First-principles data

- TiPt₆Pd in P4/mmm: MACE-MPA-0 (machine-learned potential) elastic tensor component C44 108.6 GPa, Poisson's ratio (Voigt–Reuss–Hill average) 0.345, longitudinal sound velocity v_l (polycrystalline) 4.420 km/s, transverse elastic wave velocity in the polycrystal 2.148 km/s, Debye temperature (elastic) 288.5 K
- Hg₅Se₂Te₃ in I4̄m2: GGA-PBEsol elastic tensor component C44 19.42 GPa, Poisson's ratio (Voigt–Reuss–Hill average) 0.363, longitudinal sound velocity v_l (polycrystalline) 2.821 km/s, transverse elastic wave velocity in the polycrystal 1.306 km/s, Debye temperature (elastic) 137.7 K
- Sr₂FeO₂F₂ in I4/mmm: MACE-MPA-0 (machine-learned potential) elastic tensor component C44 28.19 GPa, Poisson's ratio (Voigt–Reuss–Hill average) 0.286, longitudinal sound velocity v_l (polycrystalline) 5.401 km/s, transverse elastic wave velocity in the polycrystal 2.956 km/s, Debye temperature (elastic) 392.4 K
- In₅Al₂As₅Bi₂ in R3m: GGA-PBEsol elastic tensor component C44 19.38 GPa, Poisson's ratio (Voigt–Reuss–Hill average) 0.310, longitudinal sound velocity v_l (polycrystalline) 3.736 km/s, transverse elastic wave velocity in the polycrystal 1.961 km/s, Debye temperature (elastic) 212.2 K